With r²SCAN+D3(BJ)-ATM, we obtain for As(P) in PNO (P3₂) (1 of 18 replaced) (remark: doubtful: it includes the strain energy of another functional's geometry) a substitutional energy of 3.4 eV. With PET-OMat-S (machine-learned potential), we obtain for SrAgAuSiTe₃Se (P1) a polycrystalline shear modulus in the Voigt-Reuss-Hill approximation of 7.76 GPa, a Young's modulus E in the Hill approximation of 20.52 GPa, a highest Gamma-point phonon wavenumber of the calculated cell of 381.8 cm⁻¹, a Poisson's ratio (Voigt–Reuss–Hill average) of 0.322, a polycrystalline longitudinal sound velocity of 2.253 km s⁻¹ and a polycrystalline transverse sound velocity of 1.154 km s⁻¹. Calculations on Y₂ScWHf₃N₈ (C2/m) with r2SCAN meta-GGA yield an average bond length from Sc to its 6 closest atoms of 2.332 Å and an average bond length from Y to its 6 closest atoms of 2.369 Å. With MS0, we obtain for HfGeO₄ (P2₁2₁2) (remark: doubtful: it includes the strain energy of another functional's geometry) a ΔE_f of -2.7 eV per atom. Calculations on the Y₂PtTe (11-20) surface (R3m) (6.2 Å thick film) with r²SCAN+SOC yield a WF of 3.3 eV. Calculations on the SnGe₂SeTe₂ (010) surface (Cm) (4.2 Å thick film) with DFT-LDA (remark: doubtful: it includes the strain energy of another functional's geometry) yield a surface energy γ of 0.3 J/m^2. With rev-vdW-DF2, we obtain for the ordered InAs₀.₂Sb₀.₈ (11-20) surface (R-3m) (8.4 Å thick film) (remark: doubtful: it includes the strain energy of another functional's geometry) a surface energy γ of 0.5 J/m^2. With DFT (PBEsol), we obtain for the chalcopyrite ZnSiSb₂ (110) surface (6.4 Å thick film) a surface energy γ of 0.6 J/m^2.